First-principles data

Au-Pd-In compound AuPdIn2 in No. 6 by DFT-r2SCAN → average distance from the Pd site to its 9 nearest neighbors 2.877 Å